HfGe2SiO8 in P2 was studied in SCAN (remark: doubtful: it includes the strain energy of another functional's geometry), where its formation enthalpy equals -2.57 eV per atom.
Within DFT-PBE, Cs4TlVP4 in I222 is found to have a formation enthalpy of -0.46 eV per atom.
InSbPAs in Pmm2 was studied in PET-MAD-S 1.6 (machine-learned potential), where its formation enthalpy equals -0.04 eV per atom.
Within DFT (r2SCAN), silicon carbide in R3m, no. 160 (remark: doubtful: it includes the strain energy of another functional's geometry) is found to have a formation enthalpy of 0.53 eV per atom. In the lab, SiC (phase not stated) shows a formation enthalpy of -65.3 kJ/mol (298 K, marked uncertain).
Within MS2, Na4SbNbAs4 in I222, no. 23 (remark: doubtful: it includes the strain energy of another functional's geometry) is found to have a formation enthalpy of -0.33 eV per atom.
Ti2TaC2Si in P63mc was studied in PET-MAD-S 1.6 (machine-learned potential), where its formation enthalpy equals -0.89 eV per atom.
FePd in C2/m was studied in PET-OMat-S (machine-learned potential), where its formation enthalpy equals -0.05 eV per atom.
ordered Hg0.5Zn0.5S in P3m1, no. 156 (P3m1 order with 12% unlike pairs) was studied in PET-OMat-S (machine-learned potential), where its formation enthalpy equals -0.43 eV per atom.
Within DFT-PBEsol, gallium vanadate in Cmmm, no. 65 is found to have a formation enthalpy of -2.11 eV per atom.
Within PBE+D3(BJ), PbSiS4 in I-4, no. 82 (remark: doubtful: it includes the strain energy of another functional's geometry) is found to have a formation enthalpy of -0.42 eV per atom.
Sm2Fe3Zn3Si3 in Amm2, no. 38 was studied in DFT-PBE, where its formation enthalpy equals -0.32 eV per atom.
YSc2N3 in P-3m1, no. 164 was studied in DFT (r2SCAN), where its formation enthalpy equals -2.07 eV per atom.